cubic CaSiSr in #216 / DFT-LDA / lowest q = 0 optical phonon frequency ν_opt (minus sign if imaginary): 158.1 cm^-1
Nb2Ru2CN3 in P2/m / GGA-PBEsol / lowest q = 0 optical phonon frequency ν_opt (minus sign if imaginary): -127.6 cm^-1